With HISS, we obtain for In on Si's site near the interface of HfO2/SiO2 on Si0.75Ge0.25(001) strained to Si (3.0 Å into the Si0.75Ge0.25 from interface 1, its upper (001) face against SiO2) (remark: one site in one model; the same calculation in HSE06 missed its lab check) a (0/-1) charge transition level above the VBM of Si0.75Ge0.25 of 0.17 eV.

Calculations on a Si vacancy near the interface of coherently strained Si0.75Ge0.25 on a Si(001) substrate (3.4 Å into Si from interface 1, 4-fold Si-coordinated site) with r2SCAN (remark: one site in one model; one charge is only metastable; the same calculation in HSE06 missed its lab check) yield a (+2/+1) charge transition level above the VBM of Si0.75Ge0.25 of -0.26 eV.